DFT results

At the hybrid DFT (HSE06) level, PtNi3O6 (No. 14) shows a computed gap of one spin of 2.68 eV.
According to DFT (r2SCAN), SnPt6Ni2 (No. 12) has an electrons per atom (filled shells, Ni 3d) of 8.7, a band centre from the Fermi level (filled shells, Ni 3d) of -2.05 eV, an electrons per atom (filled shells, Pt 5d) of 9.0, a band centre from the Fermi level (filled shells, Pt 5d) of -3.59 eV, an electrons per atom (filled shells, Sn 5s) of 1.3 and a band centre from the Fermi level (filled shells, Sn 5s) of -9.01 eV.
At the DFT (r2SCAN) level, ZnIrNiSc (No. 47) shows a nearest neighbours (Ni–Zn) of 2.66 Å and a nearest neighbours (Sc–Ir) of 2.66 Å.
At the DFT (r2SCAN) level, BaIr2Sn2 (P4/nmm) shows a mean Bader basin volume (Ba) of 24.4 Å³, a mean Bader basin volume (Ir) of 25.9 Å³ and a mean Bader basin volume (Sn) of 20.0 Å³.